With r²SCAN+rVV10, we obtain for GaBr2 in C2/m a ΔHf of -0.82 eV/atom.
With r²SCAN+rVV10, we obtain for Ni2Sb2Te5 in C2/m a ΔHf of -0.14 eV/atom.